DFT results

1. monoclinic Pd3PtSr2As4 (space group Cm, #8), +2.4% equibiaxial strain in (001): PBE density of states N(E) averaged over approximately EF ± 0.2 eV 0.441 states/eV per atom, energy difference ΔE with respect to the unstrained lattice 10.07 meV atom⁻¹, average in-plane normal stress (+ tensile, − compressive) 3.126 GPa
2. V3Sb2Se3 (space group P-62m), on the lattice of V3As2Se3: PBE density of states N(E) averaged over approximately EF ± 0.2 eV 0.713 states/eV per atom, spin polarisation in the vicinity of the Fermi level 35.07 %, maximum local spin moment 1.060 Bohr magnetons
3. Mg2SnHgO4 (space group R3m), on the lattice of Mg2GeHgO4: LDA density of states N(E) averaged over approximately EF ± 0.2 eV 0.198 states/eV per atom
4. cubic ZrCu (space group Pm-3m, #221), -3% equibiaxial strain in (111): PBE (remark: doubtful) density of states N(E) averaged over approximately EF ± 0.2 eV 1.242 states/eV per atom
5. rhombohedral BiNbLi2Se6 (space group R-3, #148), under 3 GPa pressure: PBEsol density of states N(E) averaged over approximately EF ± 0.2 eV 0.517 states/eV per atom
6. tetragonal Ni6FeMn (space group P4/mmm, #123): WC density of states N(E) averaged over approximately EF ± 0.2 eV 0.779 states/eV per atom, spin polarisation in the vicinity of the Fermi level -28.05 %, maximum local spin moment 3.147 Bohr magnetons
7. monoclinic TiZrSi2 (space group P2_1/m, #11), (100)-plane biaxial strain: -4.5%, cell clamped out of plane: PBE density of states N(E) averaged over approximately EF ± 0.2 eV 0.291 states/eV per atom
8. tetragonal AuHf2 (space group I4/mmm, #139), lattice parameters set to Hf2Cu values: PBEsol density of states N(E) averaged over approximately EF ± 0.2 eV 0.345 states/eV per atom, average vF 5.396 10⁵ m/s, Drude plasma energy ħω_p averaged over directions 4.102 eV, unscreened plasma energy in the basal plane 4.058 eV, c-axis unscreened plasma energy 4.189 eV, direction-averaged ρλ 17.73 10⁻¹⁶ Ω m²
9. cubic Rh2Sb (space group Fm-3m, #225): LDA (VWN) density of states N(E) averaged over approximately EF ± 0.2 eV 0.423 states/eV per atom, average vF 6.956 10⁵ m/s
10. cubic CdFeCo2 (space group Fm-3m, #225): LDA (VWN) density of states N(E) averaged over approximately EF ± 0.2 eV 0.959 states/eV per atom, average vF 2.572 10⁵ m/s, spin polarisation in the vicinity of the Fermi level -57.49 %, maximum local spin moment 2.742 Bohr magnetons
11. Ti4NbN5 (space group C2/m), +2% biaxial strain in the (010) plane: r2SCAN density of states N(E) averaged over approximately EF ± 0.2 eV 0.434 states/eV per atom, energy difference ΔE with respect to the unstrained lattice 13.09 meV atom⁻¹, average in-plane normal stress (+ tensile, − compressive) 10.94 GPa
12. VZrHfSe6, atomically thin sheet, +2% in-plane biaxial strain: PBE density of states N(E) averaged over approximately EF ± 0.2 eV 0.460 states/eV per atom, spin polarisation in the vicinity of the Fermi level 15.84 %, maximum local spin moment 2.392 Bohr magnetons
13. WMoN2 (space group P3m1): PBEsol density of states N(E) averaged over approximately EF ± 0.2 eV 0.677 states/eV per atom
14. rhombohedral AgAsBr4 (space group R-3m, #166): LDA (remark: doubtful) density of states N(E) averaged over approximately EF ± 0.2 eV 0.565 states/eV per atom
15. HfMoCP (space group P3m1): r2SCAN density of states N(E) averaged over approximately EF ± 0.2 eV 0.420 states/eV per atom, average vF 3.361 10⁵ m/s
16. LiTi3S6 (space group P-3m1), +3% biaxial strain in the (0001) plane: vdW-DF-cx density of states N(E) averaged over approximately EF ± 0.2 eV 0.446 states/eV per atom
17. trigonal ZrHf2Se4Te2 (space group P3m1, #156), +2% equibiaxial strain in (0001): r2SCAN density of states N(E) averaged over approximately EF ± 0.2 eV 0.188 states/eV per atom
18. Hf2VCN2 (space group P3m1): PBEsol density of states N(E) averaged over approximately EF ± 0.2 eV 0.390 states/eV per atom
19. ThCu2Ge2 (space group I4/mmm): r2SCAN+SOC density of states N(E) averaged over approximately EF ± 0.2 eV 0.314 states/eV per atom
20. orthorhombic Zn4Cu2AuCo (space group Pmmm, #47): PBEsol density of states N(E) averaged over approximately EF ± 0.2 eV 0.446 states/eV per atom
21. Ni3In2S2 (space group R-3m): r2SCAN density of states N(E) averaged over approximately EF ± 0.2 eV 0.404 states/eV per atom
22. hexagonal MoLa2N2O2 (space group P-6m2, #187), under 2.5 GPa pressure: PBE density of states N(E) averaged over approximately EF ± 0.2 eV 0.228 states/eV per atom, maximum local spin moment 0.927 Bohr magnetons
23. YCI, atomically thin sheet: LDA density of states N(E) averaged over approximately EF ± 0.2 eV 0.282 states/eV per atom
24. rhombohedral Sc2RuBiO6 (space group R3, #146), under 5 GPa pressure: WC density of states N(E) averaged over approximately EF ± 0.2 eV 0.433 states/eV per atom, spin polarisation in the vicinity of the Fermi level -93.48 %, maximum local spin moment 0.735 Bohr magnetons